DFT results

| Formula | Symmetry | System | Method | Remark | Result |
|---|---|---|---|---|---|
| orthorhombic nickel monosilicide | Pnma | Sn_Si | PBEsol on r2SCAN geometries | not checked against measurements | solution energy (against bulk Sn and bulk Si) 1.43 eV |
| c-silicon | - | Zn_Si, total magnetization (μB): 2 for q = 0, 1 for q = -1 | HISS | the spin is unsure; such values missed their lab check | emission width at 0 K (electron capture at charge 0) 0.17 eV; emission width at 0 K (hole capture at charge -1) 0.12 eV |
| amorphous Si3N4, surface groups: 4.3 NH2/nm² + 4.3 NH/nm² | - | reaction N-H* + Mo(MeCp)(CO)2(NO) → N-Mo(CO)2(NO)* + MeCpH (Mo(MeCp)(CO)2(NO) = dicarbonyl(methylcyclopentadienyl)(nitrosyl)molybdenum) at a full inhibitor layer of acetic acid (bound by AcOH + NH2* → C2H3O2* + NH3; 4.3 per nm²), less one molecule per cell,, supercell area 1.16 nm², p_gas = 10 Pa | transition-state theory on optB88-vdW//r2SCAN+rVV10 | not checked against measurements; its edge-sharing tetrahedra may be unusually reactive; one patch of a glass that a learned potential made; the slab has a lower form; with estimated vibrations | log10 of the net rate per site in s⁻¹, ignoring competing reactions (150 °C) -16.8; log10 of the net rate per site in s⁻¹, ignoring competing reactions (250 °C) -14.1; log10 of the net rate per site in s⁻¹, ignoring competing reactions (350 °C) -12.2 |
| surface reaction Me-amd(ads) + HCOOH(ads) → HMe-amd(ads) + HCOO(ads) on Rh(111) | - | HMe-amd: N,N'-dimethylacetamidine, Me-amd: N,N'-dimethylacetamidinate | rev-vdW-DF2 | not checked against measurements | reaction energy (each species adsorbed separately) -0.57 eV |
| an O vacancy with added S near the interface of amorphous HfO2 on amorphous In2O3 | - | 1.0 Å into the amorphous HfO2 from interface 1 | TASK | one site in one model; shallow levels aren't counted | stable charge with the Fermi level at the VBM of amorphous In2O3 4 e; stable charge with the Fermi level at the CBM of amorphous In2O3 0.00 e |
| the gas-phase dissociative electron attachment e⁻ + SiH2(SiMe3) → SiH(SiMe3)⁻ + H | - | - | ωB97M-V//ωB97X-D3(BJ) | not checked against measurements | thermochemical threshold energy at 0 K 1.65 eV |
| P63mc ZnO containing 2.6×10²¹ cm⁻³ of Zr_Zn substitutional defects (6.25% of Zn sites) | - | neutral dopants in a periodic supercell, undoped r2SCAN lattice parameters, without SOC | r2SCAN | not checked against measurements | band velocity relative to the undoped band's (corrected for the array's band folding, at the Fermi surface) 0.95; spectral weight kept by the unfolded band (at the Fermi surface) 87 %; share of the band on Zr (at the Fermi surface) 5.0 %; share of the band on the replaced atom before doping (at the Fermi surface) 2.5 % |
| the aqueous cleavage of the Si-O bond of Si(OSiH3)2(OH)-OH (a cluster model of SiO2) by HF with H3O⁺ | - | 3 further explicit waters, etchant at 1 mol/L, its parts already together, associative path | LC-ωPBE-D3(BJ)/SMD//B3LYP-D4 | this method missed its lab check | Gibbs energy of the fifth transition state relative to the separated reactants (Si-O breaks, 25 °C) 39.4 kJ/mol; Gibbs energy of the product complex relative to the separated reactants (25 °C) 3.7 kJ/mol |